Simulation summary

r²SCAN+rVV10 with HSE06 band edges + a hydrogenic model with r²SCAN's band mass predicts that interstitial K in zinc-blende InSb (space group F-43m) (in the growth that favours it most, with chemical potentials relative to the elements of -1.1 eV for K) (remark: an unsure finite-size correction; a lower state may be missing; not checked against measurements) has a formation energy at the VBM for charge state 0 of 1.11 eV.